First-principles data

Q: What does r²SCAN give for the (110) surface of ScRhZn4 (space group F-43m) (ending in 2 Zn over ScRhZn2)?
A: The WF is 4.02 eV.

Task: estimate the r2SCAN with HSE06 band edges result for a vacancy on the S sublattice in BeS5Zn4 (space group I-4m2, tetragonal) (2c lattice site at (0, 0.5, 0.25) in reduced coordinates).
Answer: (0/2+) defect level above the top of the valence band 1.49 eV, (0/2+) defect level below the bottom of the conduction band 2.27 eV, (-/0) defect level above the top of the valence band 2.86 eV, (-/0) defect level below the bottom of the conduction band 0.89 eV, (2-/-) defect level above the top of the valence band 3.07 eV and (2-/-) defect level below the bottom of the conduction band 0.69 eV

Q: What does r2SCAN+rVV10 give for a disordered solid solution of InxAl1−xAs (x = 0.378) (space group F-43m, cubic)?
A: The mean In–As NN distance is 2.61 Å and the mean Al–As NN distance is 2.47 Å.

Task: estimate the r2SCAN+rVV10 result for the (100) As4Ge2Sr3 surface (space group P21/c, monoclinic) (terminated by Sr (out of SrGe), with half a plane of As, Ge, 2 Sr, Ge (out of SrGe) and As beneath, from the bulk band edges).
Answer: ionization potential (IP) 2.10 eV